hybrid DFT (HSE06) gives substitutional Si on the O site (Si_O) in cubic STO (substituted fraction x = 1/24) (remark: doubtful: it includes the strain energy of another functional's geometry) a substitutional energy of 11.84 eV.
PBEsol+D3(BJ) predicts that MgHg2O3 in #36 has a ΔE_f of -1.18 eV per atom.